HLE16 gives the (11-20) surface of SrMg5P4 in P-3m1 (4.2 Å film) an ionization potential of 5.14 eV.

r2SCAN meta-GGA gives a W dopant on a Hf site (W_Hf) in ordered HfAs0.5P0.5 in R-3m, rhombohedral (1-in-32 replacement) a lattice constant a of 3.741 Å, a lattice constant c of 18.50 Å, a mean distance from the doped site to its 6 nearest neighbours of 2.637 Å and a change in volume per atom of -0.430 %.

r2SCAN meta-GGA predicts that RuCrMo2N4(10-10) in P-3m1, trigonal (slab thickness = 7.3 Å) (remark: doubtful) has a work function of 4.91 eV.

HSE06 hybrid DFT predicts that a neutral Sb-on-As antisite defect (Sb_As) (site 1 of 2) in Ga7PAs2Sb4 in Imm2, orthorhombic (28 atoms per supercell) has a calculated widest gap near the Fermi level of 0.927 eV and a calculated gap between filled and empty levels of 0.927 eV.